Computed values

compound	symmetry	case	method	result
intermetallic Nb₆IrSn	Pm3̄, no. 200	Ga incorporated on the Sn sublattice, 1/4 substitution	r2SCAN	average DOS within approximately ±0.4 eV of the Fermi level 0.964 states/eV per atom
intermetallic LaIr₂Al₃	P6/mmm, no. 191	-	vdW-DF	average DOS within approximately ±0.4 eV of the Fermi level 0.591 states/eV per atom
Ti₃AlN (titanium aluminum nitride)	Cmcm, no. 63	-	r2SCAN	average DOS within approximately ±0.4 eV of the Fermi level 0.599 states/eV per atom; polycrystalline shear modulus in the Voigt-Reuss-Hill approximation 111.2 GPa; VRH Young's modulus 269.8 GPa; isotropic Poisson ratio (VRH) 0.213; longitudinal sound speed in the polycrystalline material 8.292 km/s; vt (polycrystal) 5.006 km/s
PbVO₃ (lead vanadium oxide)	P4mm, no. 99	N incorporated on the O sublattice (1-fold site), 8.33% N doping	r2SCAN	average DOS within approximately ±0.4 eV of the Fermi level 0.105 states/eV per atom; DOS spin polarization near EF 74.06 %; total spin magnetic moment of the cell 3.001 Bohr magnetons; highest spin magnetic moment among all atomic sites 1.005 Bohr magnetons
Nb4SeS11	Pm	-	r2SCAN+D3(BJ)	average DOS within approximately ±0.4 eV of the Fermi level 0.224 states/eV per atom
La4Ni3O8	Fmmm	Ir substituting for Ni (site 1 of 2), 1 in 6	PBEsol	average DOS within approximately ±0.4 eV of the Fermi level 0.417 states/eV per atom; DOS spin polarization near EF -32.12 %; total spin magnetic moment of the cell 3.033 Bohr magnetons; highest spin magnetic moment among all atomic sites 1.003 Bohr magnetons
Pd5Cu2Sb	Fmmm	-	LDA	average DOS within approximately ±0.4 eV of the Fermi level 0.533 states/eV per atom
TiNbC (titanium niobium carbide)	R3m, no. 160	neutral Ti vacancy defect (site 2 of 2), 24-atom supercell	PBEsol	average DOS within approximately ±0.4 eV of the Fermi level 0.644 states/eV per atom
Hf2Pd2Cu2InGa	P-4m2	-	LDA	average DOS within approximately ±0.4 eV of the Fermi level 0.387 states/eV per atom